DFT results

r2SCAN meta-GGA run on hexagonal GeO2, interstitial chromium (Cr_{i}), in the lowest form on its migration path (remark: a rival form or path lies close; not checked against measurements) finished: charge-state +3 relaxation volume, Fermi level pinned to the valence band edge = -2.3 Å³, relaxation volume for q = +3, E_F at the CBM = 17.7 Å³
PBEsol ΔSCF on r²SCAN geometries run on CuAu-type InGaAs2, substitutional tellurium on the arsenic site (TeAs), In and Ga in alternate (001) planes (the real alloy is mostly random), charge +1, atom: As with 2 Ga at 2.48 Å and 2 In at 2.61 to 2.64 Å, 4.2 Å from the defect (remark: such values missed their lab check; one k-point can split like atoms by about 0.3 eV) finished: As 3d XPS chemical shift relative to the defect-free host = 0.24 eV
HSE06 on r²SCAN+rVV10 geometries run on freestanding HfO2 membrane with (100) faces and 8 cation layers, derived from the tetragonal P42/nmc polymorph, indexed on a 3.6 × 3.6 × 5.2 Å cell, with 1 × (O replaced by 2 F) on each face per 37 Å² cell (remark: not checked against measurements; it may have no barrier to the lower form; only metastable; the k-mesh can miss a band edge) finished: electron affinity measured from the bulk E_C to the mean of the two surface vacuum levels = 2.91 eV
HSE06 on r²SCAN geometries run on amorphous Ga-Zn mixed oxide with a molar Ga-to-Zn ratio of 1:2, O atom (bonded to 3 Ga; 3.31 Å from the defect) at interstitial H (charge -1; as a hydroxyl; nearest metals Ga at 2.3 Å, Ga at 2.5 Å, Ga at 2.5 Å, Zn at 3.0 Å and Zn at 3.5 Å) (remark: such values missed their lab check; a learned potential made the glass; metals trap two of the electrons, and in HSE06 such forms are almost never as stable as charge +1) finished: ¹⁷O quadrupolar coupling constant C_Q = 6.25 MHz